| crystal | case | method | remark | result |
|---|---|---|---|---|
| gaseous GeMe3(OiPr) | name: isopropoxytrimethylgermane | B2GP-PLYP-D3(BJ)//ωB97X-D3(BJ) | not checked against measurements | vertical ionisation energy (VIE) 9.23 eV; IE_ad 8.76 eV |
| gaseous ZrCpBr | name: bromo(cyclopentadienyl)zirconium | PBE0-D3(BJ)//ωB97X-D3(BJ) | not checked against measurements | vertical ionisation energy (VIE) 6.36 eV; IE_ad 6.33 eV; vertical EA 0.82 eV |
| gaseous CuF(dmap) | name: (1-dimethylamino-2-propoxo)fluorocopper | PBE0-D3(BJ)//ωB97X-D3(BJ) | not checked against measurements | vertical ionisation energy (VIE) 8.61 eV; adiabatic electron affinity (AEA) 1.65 eV |
| gaseous AsH2(NH2) | name: aminoarsine | CCSD(T)//ωB97X-D3(BJ) | not checked against measurements | vertical ionisation energy (VIE) 9.99 eV; IE_ad 8.72 eV |
| gaseous SiFClBr | name: bromochlorofluorosilyl radical | r²SCAN-D4//ωB97X-D3(BJ) | not checked against measurements | vertical ionisation energy (VIE) 9.36 eV; vertical EA 1.68 eV; adiabatic electron affinity (AEA) 2.67 eV; VDE of the anion 3.45 eV |
| gaseous Hf(O)H | name: hydridooxohafnium | B2GP-PLYP-D3(BJ)//ωB97X-D3(BJ) | not checked against measurements | vertical ionisation energy (VIE) 7.40 eV; adiabatic IE with rearrangement upon ionization 7.47 eV; vertical EA 1.37 eV; adiabatic electron affinity (AEA) 1.42 eV; VDE of the anion 1.46 eV |
| gaseous HfCp(OH)3 | name: (cyclopentadienyl)trihydroxohafnium | B2GP-PLYP-D3(BJ)//ωB97X-D3(BJ) | not checked against measurements | vertical ionisation energy (VIE) 9.08 eV; IE_ad 8.29 eV |
| gaseous ScH(vinyl)2 | name: hydridodivinylscandium | ωB97M-V//ωB97X-D3(BJ) | not checked against measurements | vertical ionisation energy (VIE) 9.32 eV; adiabatic IE with rearrangement upon ionization 5.87 eV; vertical EA 0.09 eV; adiabatic electron affinity including structural rearrangement of the anion 0.44 eV; vertical detachment energy of the isomerized anion 0.81 eV |
| gaseous SiCp | name: (cyclopentadienyl)silicon | PBE0-D3(BJ)//ωB97X-D3(BJ) | not checked against measurements | vertical ionisation energy (VIE) 5.99 eV; IE_ad 5.02 eV |
| gaseous AlH3(AsH3) | name: (arsine)trihydridoaluminium | B2GP-PLYP-D3(BJ)//ωB97X-D3(BJ) | not checked against measurements | vertical ionisation energy (VIE) 10.28 eV; IE_ad 9.07 eV; adiabatic electron affinity for forming the anion as weakly bound fragments 0.50 eV; VDE (anion optimizes to a loose complex of fragments) 2.83 eV |
| gaseous Si(NMe2)3(OH) | name: tris(dimethylamino)(hydroxy)silane | B2GP-PLYP-D3(BJ)//ωB97X-D3(BJ) | not checked against measurements | vertical ionisation energy (VIE) 7.82 eV; IE_ad 7.16 eV |
| gaseous ZrOBr2 | name: dibromooxozirconium | B2GP-PLYP-D3(BJ)//ωB97X-D3(BJ) | not checked against measurements; an electronic state is unsure | vertical ionisation energy (VIE) 11.34 eV |
| gaseous GeCl3(NMe2) | name: trichloro(dimethylamino)germane | PBE0-D3(BJ)//ωB97X-D3(BJ) | not checked against measurements | vertical ionisation energy (VIE) 9.02 eV; IE_ad 8.32 eV; adiabatic electron affinity (AEA) 1.43 eV; VDE of the anion 3.03 eV |
| gaseous HfH(vinyl)3 | name: hydridotrivinylhafnium | r²SCAN-D4//ωB97X-D3(BJ) | not checked against measurements | vertical ionisation energy (VIE) 9.02 eV; adiabatic IE with rearrangement upon ionization 6.38 eV; adiabatic electron affinity including structural rearrangement of the anion 0.51 eV; vertical detachment energy of the isomerized anion 0.78 eV |
| gaseous Hf(vinyl)(OMe)3 | name: trimethoxo(vinyl)hafnium | ωB97M-V//ωB97X-D3(BJ) | not checked against measurements | vertical ionisation energy (VIE) 9.31 eV; IE_ad 8.21 eV |
| gaseous Rh(Me-amd)(C2H4) | name: (N,N'-dimethylacetamidinato)(ethylene)rhodium | r²SCAN-D4//ωB97X-D3(BJ) | not checked against measurements | vertical ionisation energy (VIE) 6.53 eV; IE_ad 6.28 eV; adiabatic electron affinity (AEA) 0.73 eV; VDE of the anion 1.37 eV |
| gaseous GeF(NH2)2 | name: diamidofluorogermanium | CCSD(T)//ωB97X-D3(BJ) | not checked against measurements | vertical ionisation energy (VIE) 8.52 eV; IE_ad 7.05 eV; vertical EA 1.45 eV; adiabatic electron affinity (AEA) 2.18 eV; VDE of the anion 3.10 eV |
| gaseous AuMe(PH3) | name: methyl(phosphine)gold | CCSD(T)//ωB97X-D3(BJ) | not checked against measurements | vertical ionisation energy (VIE) 8.84 eV; IE_ad 8.47 eV |
| gaseous Me2C=CH2 | name: isobutene | PBE0-D3(BJ)//ωB97X-D3(BJ) | - | vertical ionisation energy (VIE) 9.21 eV; IE_ad 8.83 eV |
| gaseous RuF6 | name: ruthenium hexafluoride | PBE0-D3(BJ)//ωB97X-D3(BJ) | not checked against measurements; the double hybrid and the other functionals disagree | vertical ionisation energy (VIE) 13.35 eV |
| gaseous BMe(OMe) | name: methoxo(methyl)boron | B2GP-PLYP-D3(BJ)//ωB97X-D3(BJ) | not checked against measurements | vertical ionisation energy (VIE) 7.34 eV; IE_ad 5.65 eV; adiabatic electron affinity (AEA) 0.06 eV; VDE of the anion 0.31 eV |
| gaseous SiF4(NMe3) | name: tetrafluoro(trimethylamine)silicon | r²SCAN-D4//ωB97X-D3(BJ) | not checked against measurements | vertical ionisation energy (VIE) 10.74 eV; adiabatic ionization energy (cation is a weakly bound complex of fragments) 7.85 eV |
| gaseous HfCl(NH2)3 | name: triamidochlorohafnium | PBE0-D3(BJ)//ωB97X-D3(BJ) | not checked against measurements | vertical ionisation energy (VIE) 9.15 eV; IE_ad 8.51 eV |
| gaseous ZrCpCl2 | name: dichloro(cyclopentadienyl)zirconium | B2GP-PLYP-D3(BJ)//ωB97X-D3(BJ) | not checked against measurements | vertical ionisation energy (VIE) 6.91 eV; IE_ad 6.85 eV; vertical EA 0.67 eV |
| gaseous In(SH) | name: (sulfanyl)indium | ωB97M-V//ωB97X-D3(BJ) | not checked against measurements | vertical ionisation energy (VIE) 8.52 eV; IE_ad 8.53 eV; vertical EA 0.36 eV; adiabatic electron affinity (AEA) 0.44 eV; VDE of the anion 0.47 eV |
| gaseous GaMe(SMe) | name: (methanethiolato)(methyl)gallium | r²SCAN-D4//ωB97X-D3(BJ) | not checked against measurements | vertical ionisation energy (VIE) 7.43 eV; IE_ad 6.48 eV; vertical EA 1.02 eV; adiabatic electron affinity (AEA) 1.50 eV; VDE of the anion 1.82 eV |
| gaseous RuO2F | name: fluorodioxoruthenium | CCSD(T)//ωB97X-D3(BJ) | not checked against measurements | vertical ionisation energy (VIE) 10.86 eV; vertical EA 2.58 eV; adiabatic electron affinity (AEA) 3.07 eV; VDE of the anion 3.15 eV |
| gaseous FeH2(CO)4 | name: tetracarbonyldihydridoiron | r²SCAN-D4//ωB97X-D3(BJ) | not checked against measurements | vertical ionisation energy (VIE) 9.57 eV; adiabatic electron affinity including structural rearrangement of the anion 0.80 eV |
| gaseous GeBr3I | name: tribromoiodogermane | CCSD(T)//ωB97X-D3(BJ) | - | vertical ionisation energy (VIE) 10.03 eV |
| gaseous WO(NH2) | name: amidooxotungsten | PBE0-D3(BJ)//ωB97X-D3(BJ) | not checked against measurements | vertical ionisation energy (VIE) 8.32 eV; vertical EA 1.04 eV |
| gaseous WCl3Br2 | name: dibromotrichlorotungsten | PBE0-D3(BJ)//ωB97X-D3(BJ) | not checked against measurements | vertical ionisation energy (VIE) 8.48 eV; IE_ad 8.36 eV; vertical EA 3.07 eV; adiabatic electron affinity (AEA) 3.41 eV; VDE of the anion 3.56 eV |
| gaseous NbO(OH) | name: hydroxooxoniobium | B2GP-PLYP-D3(BJ)//ωB97X-D3(BJ) | not checked against measurements | vertical ionisation energy (VIE) 7.32 eV; IE_ad 7.21 eV; vertical EA 0.83 eV |